Simulation summary

## Pb2AuI7 [P-1, No. 2], neutral V_I (site 4 of 4), 30-atom cell, μ_i = μ_i(pure element)
HSE06 results
remark: doubtful: it includes the strain energy of another functional's geometry
ΔE_f: 1.18 eV

## CsRbAg2HfSe4 [P2, No. 3], neutral V_Cs, 36-atom cell, μ_i = μ_i(pure element)
r2SCAN results
ΔE_f: 3.44 eV

## Sr2PtZn3Ge4 [P-4m2], neutral Ge-on-Zn antisite (5-fold site), 30-atom cell, from the pure elements
LDA results
remark: doubtful: it includes the strain energy of another functional's geometry
ΔE_f: 0.14 eV

## AuCu5Ga2 [I4/mmm, No. 139], neutral Cu_Ga, 32-atom cell, μ_i = μ_i(pure element)
optPBE-vdW results
remark: doubtful: it includes the strain energy of another functional's geometry
ΔE_f: 0.01 eV

## Ba2YPdO6 [Fm-3m, No. 225], neutral V_Pd, 40-atom cell, μ_i = μ_i(pure element)
vdW-DF2 results
remark: doubtful: it includes the strain energy of another functional's geometry
ΔE_f: 7.70 eV

## In6AlP3As4 [Cm, No. 8], neutral V_In (site 4 of 6), 42-atom cell, μ_i = μ_i(pure element)
PBEsol results
ΔE_f: 1.73 eV

## CrCoPt2 [P4/mmm], neutral Co vacancy, 32-atom cell, from the pure elements
SevenNet-l3i5 (machine-learned potential) results
ΔE_f: 0.91 eV

## BaSn2Ge2 [I4/mmm, No. 139], neutral V_Ba, 25-atom cell, μ_i = μ_i(pure element)
rev-vdW-DF2 results
remark: doubtful: it includes the strain energy of another functional's geometry
ΔE_f: 2.66 eV

## Ga2AlN3 [P-4m2, No. 115], neutral V_Ga (site 3 of 3), 48-atom cell, μ_i = μ_i(pure element)
WC results
remark: doubtful: it includes the strain energy of another functional's geometry
ΔE_f: 7.55 eV

## Sc3In3Ga2N8 [Cm], neutral Ga vacancy (5-fold site), 48-atom cell, from the pure elements
r2SCAN results
ΔE_f: 4.45 eV

## CaGeN [P4/nmm], neutral Ge-on-Ca antisite, 24-atom cell, from the pure elements
vdW-DF3-opt1 results
remark: doubtful: it includes the strain energy of another functional's geometry
ΔE_f: 3.78 eV

## In5Ga2P6As [P1, No. 1], neutral V_In (site 2 of 5), 28-atom cell, μ_i = μ_i(pure element)
SOGGA11 results
remark: doubtful: it includes the strain energy of another functional's geometry
ΔE_f: 4.26 eV

## Mn [Cmcm, No. 63], neutral V_Mn (11-fold site), 24-atom cell, μ_i = μ_i(pure element)
SevenNet-0 (machine-learned potential) results
ΔE_f: 0.96 eV

## PdNi5Se8 [I-4m2, No. 119], neutral Se_Ni (6-fold site), 28-atom cell, μ_i = μ_i(pure element)
optPBE-vdW results
remark: doubtful: it includes the strain energy of another functional's geometry
ΔE_f: 2.53 eV

## Y2AgGa9 [P4/mmm, No. 123], neutral V_Ga (site 2 of 4), 24-atom cell, μ_i = μ_i(pure element)
HSE06 results
remark: doubtful: it includes the strain energy of another functional's geometry
ΔE_f: 1.18 eV

## BaIr2 [P4_332, No. 212], neutral V_Ir, 24-site supercell, μ_Ir at the Ir-rich limit
MS-B86bl results
remark: doubtful: it includes the strain energy of another functional's geometry
ΔE_f: 3.25 eV